DFT results

hybrid DFT (HSE06) gives Ca₄Pt₃Ag (R-3m) a density of states within about 0.2 eV of the Fermi level of 0.206 states/eV per atom. HSE12s gives a (010)-oriented surface of SrMgAgAl₂ (Imm2) (slab thickness = 6.8 Å) a density of states within about 0.2 eV of the Fermi level of 0.606 states/eV per atom. rev-vdW-DF2 predicts that MnCoS2 (P-4m2) has a density of states within about 0.2 eV of the Fermi level of 0.695 states/eV per atom and a mean Fermi velocity of 2.132 10⁵ m/s. r2SCAN-L predicts that Hf2NbMoC4 (R3m) has a density of states within about 0.2 eV of the Fermi level of 0.324 states/eV per atom. r2SCAN+rVV10 predicts that a (110)-oriented surface of Sc₃Ru₂Cu (P4/mmm) (slab thickness = 9.1 Å) (remark: doubtful) has a density of states within about 0.2 eV of the Fermi level of 0.641 states/eV per atom. MVS predicts that LaIrSb (P-62m) has a density of states within about 0.2 eV of the Fermi level of 0.465 states/eV per atom. DFT (PBEsol) gives CoPd₂ (Immm) a density of states within about 0.2 eV of the Fermi level of 0.951 states/eV per atom, a mean Fermi velocity of 3.253 10⁵ m/s, a spin polarisation near the Fermi level of -71.30 % and a largest spin moment on one atom of 2.016 μB. hybrid DFT (HSE06) predicts that the (100) surface of Ag4Al5 (I4/mmm) (8.6 Å film) (remark: doubtful) has a density of states within about 0.2 eV of the Fermi level of 0.262 states/eV per atom. vdW-DF-cx gives a (110)-oriented surface of PtNiAl₂ (Fm-3m) (slab thickness = 10.5 Å) a density of states within about 0.2 eV of the Fermi level of 0.460 states/eV per atom. hybrid DFT (HSE06) predicts that a (001)-oriented surface of Hf₃CoGe₂ (Pnma) (slab thickness = 15.4 Å) has a density of states within about 0.2 eV of the Fermi level of 0.477 states/eV per atom. DFT (r2SCAN) predicts that the (010) surface of V3C2 (Cmcm) (9.3 Å film) has a density of states within about 0.2 eV of the Fermi level of 0.658 states/eV per atom. hybrid DFT (HSE06) predicts that Sr6InAl (I4/mmm) has a density of states within about 0.2 eV of the Fermi level of 0.728 states/eV per atom.